We ran r2SCAN+rVV10 on PbW17Se36 (P-6m2, no. 187) (remark: the magnetic order is undecided) and found that its net spin moment is 0.04 μB per atom.
When CuFeO3 (P-1, no. 2) is calculated with r2SCAN+U+rVV10, the atomic volume is 10.4 Å3/atom.
When Ag2HgSnTe2S2 (P1, no. 1) is calculated with the study of doping limits (r2SCAN+rVV10, against HSE06's band edges), the p-type doping limit above the VBM is 0.20 eV and the n-type doping limit (E_CBM − EF) is 0.03 eV.
When PtTh4Te4 (C2/m, no. 12) is calculated with r²SCAN, the ρ_calc is 8.82 g/cm3, the formation energy ΔEcp relative to the most competing phases is -4 meV atom⁻¹, the cohesive energy Ec is 5.65 eV/atom and the total density of states (TDOS) at EF is 0.39 per eV per atom.
We ran r²SCAN on the (0001) surface of Nb4Ru (R-3m) and found that its E_surf is 2.54 J m-2.
When CdTiNb2O8 (P2, no. 3) is calculated with r²SCAN, the atomic volume is 11.8 Å3/atom.
We ran r²SCAN on Ca16RhSi7O32 (P1, no. 1) and found that its ρ_calc is 3.11 g/cm3, its formation energy ΔEcp relative to the most competing phases is 37 meV atom⁻¹ and its cohesive energy Ec is 6.06 eV/atom.
We ran r²SCAN on TaCo2B2 (I4/mmm, no. 139) and found that its net spin moment is 0.00 μB per atom.
When thortveitite-type indium germanate (C2/m, no. 12) is calculated with HSE06, the calculated direct gap Eg^dir is 3.82 eV. Experiment gives it a band gap of 4.43 eV.
We ran r²SCAN on Nb3N2 (C2/m) and found that its ρ_calc is 8.21 g/cm3, its formation energy ΔEcp relative to the most competing phases is 147 meV atom⁻¹, its cohesive energy Ec is 6.78 eV/atom and its total density of states (TDOS) at EF is 0.47 per eV per atom.
When the (031) face of Mg2Pt5Ge (Pbam, no. 55) is calculated with r²SCAN, the E_surf is 1.64 J m-2.
When CuMg2Nb2O8 (C2/c, no. 15) is calculated with r²SCAN, the modulus of rigidity is 62 GPa and the elastic modulus (E) is 163 GPa.
We ran r2SCAN+rVV10 on the (11-21) face of LiAl5 (P6/mmm, no. 191) and found that its E_surf is 0.78 J m-2.
When the (210) face of NaPd3B (Pm-3m, no. 221) is calculated with r²SCAN, the workfunction is 3.67 eV.
When Co2CuSn (I4/mmm, no. 139) is calculated with r²SCAN, the bulk modulus K is 122 GPa.
We ran r2SCAN+rVV10, against HSE06's band edges on Co on Cu's site in Cu2InAlTe4 (I-4) and found that its donor level below the CBM is 1.00 eV, its depth of the defect's deepest level from the nearer band edge is 0.55 eV, its defect-related photoluminescence (PL) peak energy is 0.63 eV and its classical carrier capture barrier ΔEb is 0.27 eV.
When ScSe2Br (P2_1/m, no. 11) is calculated with vdW-DF-cx, the net spin moment is 0.00 μB per atom.
We ran r²SCAN on the boron interstitial in Ti6GaC (R-3, no. 148) and found that its binding energy of a single interstitial B atom is 0.32 eV, its lattice volume expansion due to a single boron interstitial is 7.8 Å³ and its change in total magnetization of the cell upon insertion of one B atom is -1.16 Bohr magnetons.
We ran r2SCAN+rVV10 on YAgSe2 (P2_12_12_1, no. 19) and found that its atomic volume is 24.5 Å3/atom.
When the (118) face of ScSn2 (I4_1/amd, no. 141) is calculated with r²SCAN, the E_surf is 0.85 J m-2.
When Gd3AlTa12O36 (Cm) is calculated with HSE06, the calculated Eg^SOC is 4.94 eV.
When Ag2ZnSiO4 (I-4, no. 82) is calculated with HSE06, the net spin moment is 0.00 μB per atom.
We ran r²SCAN on the (010) surface of ErNbO4 (C2/c) (remark: 4f levels left out) and found that its IP is 7.87 eV.
We ran HSE06 on ScAl3N4 (Pm) and found that its calculated band-gap energy is 4.96 eV.